DFT results

We ran r²SCAN+rVV10 on monolayer GaInS3 in the α-In2Se3 structure with atomic sequence S–Ga–S–In–S from bottom to top (polar structure (tetrahedral metal below), homogeneous reversal with the lattice fixed, starting from tetrahedral metal below and octahedral above, s is the all-atom path length) (remark: not checked against measurements) and found that its vertical position of the middle anion relative to the mean of the two metal heights (positive up) at s = 2.21 Å is -0.06 Å, its vertical position of the middle anion relative to the mean of the two metal heights (positive up) at s = 2.55 Å is -0.16 Å, its vertical position of the middle anion relative to the mean of the two metal heights (positive up) at s = 2.88 Å is -0.27 Å, its vertical position of the middle anion relative to the mean of the two metal heights (positive up) at s = 3.18 Å is -0.34 Å, its vertical position of the middle anion relative to the mean of the two metal heights (positive up) at s = 3.51 Å is -0.39 Å and its vertical position of the middle anion relative to the mean of the two metal heights (positive up) at s = 3.85 Å is -0.42 Å.